Formula	Space group	Method	per-atom electron population of the occupied As(4s) states	Centroid of the occupied As 4s PDOS (E_VBM = 0) [eV]	per-atom electron population of the occupied As(4p) states	Centroid of the occupied As 4p PDOS (E_VBM = 0) [eV]
KSnAs	P63mc	r2SCAN+rVV10	1.7	-10.60	3.8	-2.60